Crystal & Symmetry & Case & Method & Remark & Result \\
\hline
TiTaNi₂Si₂(010) & Amm2 & 3.9 Å film & MVS & - & density of states within about 0.2 eV of the Fermi level 0.954 states/eV per atom \\
Ag₂MnF₆ & C2/m & O on the F site (site 2 of 2), 8.33% O & DFT-r2SCAN & - & net spin moment of the cell 5 μB; largest spin moment on one atom 2.853 μB \\
Ag₃Te₂ & P4̄2₁m & - & BLYP & doubtful: it includes the strain energy of another functional's geometry & formation energy 0.04 eV/atom \\
Sc2Cr2CSi2 & C2/m & neutral Si-on-C antisite, 28-atom cell & DFT-r2SCAN & - & largest shift of a host atom 0.265 Å \\